{"compound": "CsRb4F5", "space_group": "C2/m", "system": "(010) surface, 4.0 Å film", "method": "LDA", "remark": "doubtful: it includes the strain energy of another functional's geometry", "E_surf [J m-2]": 0.4}
{"compound": "Mn3Ga2Al2", "space_group": "C2/m", "system": "(100) surface, 8.1 Å film", "method": "GGA-PBEsol", "E_surf [J m-2]": 1.8}
{"compound": "orthorhombic Se3Y2", "space_group": "Fddd, No. 70", "system": "(001) facet, 12.1 Å film", "method": "HISS", "remark": "doubtful: it includes the strain energy of another functional's geometry", "E_surf [J m-2]": 0.5}
{"compound": "Ba3SrCa2", "space_group": "P4/mmm", "system": "(110) surface, 6.6 Å film", "method": "r²SCAN", "E_surf [J m-2]": 0.3}